Calculated properties

Formula	Space group	Case	measured	Method	Remark	Result
C2 Nb1 P1 Ta2	Pm	-	-	WC	-	volume 13.7 Å³/atom
fcc Pt	-	substitutional Ga dopant, 1 in 27	-	PBE	doubtful	density of states within about 0.4 eV of the Fermi level 1.359 states/eV per atom
ScGaAl2O6	R3	neutral Sc vacancy, 40-atom cell, from the pure elements	-	PET-OMat-S (machine-learned potential)	-	formation energy 12.27 eV
indium gallium antimonide (InGa$_{2}$Sb$_{3}$)	I$\bar{4}$m2	(100) face, 4.4 Å film	-	PBEsol	-	ionization energy 4.75 eV
TiS	P-6m2	(11-20) surface, 9.7 Å film	-	PET-OMAD-S (machine-learned potential)	-	surface energy 1.77 J/m2
Co1 Ge1 Ir1 Si1(100) surface	P2$_{1}$	9.2 Å film	-	MACE-MPA-0 (machine-learned potential)	-	surface energy 1.43 J/m2
intermetallic Ti$_{2}$WMoAl$_{12}$	I4/mmm	neutral Ti vacancy, 32-atom cell, from the pure elements	-	PBEsol	-	formation energy 2.86 eV
intermetallic CoNiAl$_{2}$(110) surface	P4/mmm	8.0 Å film	-	PBEsol	-	surface energy 2.05 J/m2
intermetallic CoPtCu(11$\bar{2}$0) surface	P3m1	5.3 Å film	-	r2SCAN	-	work function 4.68 eV
AuLiGa	F-43m	(110) surface, 19.1 Å film	-	RPBE+D3	-	work function 3.27 eV
C6 Si5 Sn1	Pm	-	-	LDA	doubtful: it includes the strain energy of another functional's geometry	formation energy -0.02 eV/atom
BaScO2I	Cmcm	(100) surface, 12.1 Å film	-	HSEsol	-	ionization energy 7.07 eV
vacancy-ordered double perovskite Cs2SnCl6	Fm-3m	(111) surface, 17.9 Å film	-	PET-OMat-S (machine-learned potential)	-	surface energy 0.04 J/m2
sodium lithium niobium bromide (NaLiNb$_{2}$Br$_{12}$)	Pc	Br-site S (site 4 of 12), 1 in 24	-	MACE-MPA-0+D3(BJ) (machine-learned potential)	-	substitution energy 1.30 eV
cadmium scandium oxide (CdSc$_{2}$O$_{4}$)	Fd$\bar{3}$m	-	-	PBEsol	-	calculated widest gap near the Fermi level 2.807 eV; calculated gap between filled and empty levels 2.807 eV
intermetallic Mg$_{2}$Pb(10$\bar{1}$0) surface	P$\bar{3}$m1	14.7 Å film	-	r2SCAN	-	work function 3.70 eV
heazlewoodite (Ni$_{3}$S$_{2}$)	-	-	-	r2SCAN+rVV10	-	density of states within about 0.2 eV of the Fermi level 0.386 states/eV per atom
Nb3C2I	P-3m1	-	-	PET-OMAD-S (machine-learned potential)	-	elastic constant C44 103.1 GPa
sodium copper selenide (NaCuSe)	P4/nmm	(100) face, 10.1 Å film	-	PBE	doubtful: the gap is so narrow that the bands may be crossed or inverted	calculated smallest direct gap 0.111 eV
strontium zirconium manganese oxide (Sr$_{2}$ZrMnO$_{6}$)	P4/mmm	-	-	LDA	-	volume 12.3 Å³/atom
intermetallic Al$_{3}$Ni$_{2}$(0001) surface	R$\bar{3}$m	9.9 Å film	-	EAM (force field)	-	surface energy 1.20 J/m2
ordered W$_{0.5}$Mo$_{0.5}$O$_{3}$	Amm2	sheet, 1 layer	-	LDA	doubtful: it includes the strain energy of another functional's geometry	formation energy -2.29 eV/atom
zinc blende AlAs(110) surface	-	6.1 Å film	bulk AlAs (zincblende, F-43m): smallest direct gap 3.03 eV (300 K, excitonic gap, high impurity content, photoluminescence)	PBE+D3(BJ)	-	calculated smallest direct gap 0.612 eV
Ge1 S1 Se1	P3m1	neutral Se on the S site (site 1 of 2), 24-atom cell	-	PBE+D3(BJ)	-	calculated gap between filled and empty levels 0.000 eV
ordered InSe$_{0.5}$S$_{0.5}$	-	S-site Sb in a sheet, 25% Sb	-	vdW-DF-cx	-	work function 5.63 eV
Nb1 S2 Se2 W1	P$\bar{6}$m2	Se-site As, 25% As	-	vdW-DF-C09	-	density of states within about 0.4 eV of the Fermi level 0.405 states/eV per atom
Br3 Cs2 Ge2 I3	Cm	neutral Br vacancy (next to 1 Ge), 30-atom cell, from the pure elements	-	PBE+D3(BJ)	doubtful: it includes the strain energy of another functional's geometry	formation energy 3.17 eV
NiCu2	-	(111) film, about 13 Å thick, with Ta for the outermost Cu	-	PBE	-	net magnetic moment 0.14 μB/atom
titanium aluminum nitride (Ti$_{3}$AlN$_{4}$)	P3m1	neutral Al vacancy, 32-atom cell, from the pure elements	-	PBE	doubtful: it includes the strain energy of another functional's geometry	formation energy 2.41 eV
RuNiSi2	P21	-	-	PBE	-	volume 12.3 Å³/atom
O1 Se1 Th1	P4/nmm	neutral Se vacancy, 24-atom cell	-	r2SCAN	doubtful	net spin moment of the cell 0.222 μB; largest spin moment on one atom 0.007 μB
β-MoSi$_{2}$	-	Mo-site Nb, 1 in 9	-	PBE+rVV10L	doubtful: it includes the strain energy of another functional's geometry	substitution energy -0.22 eV